Simulation summary

Within HISS, the (110) surface of MgCd4O5 (space group I4/mmm) (9.3 Å film) (remark: doubtful: this k-mesh is coarse for a metal) is found to have an ionization energy of 5.62 eV.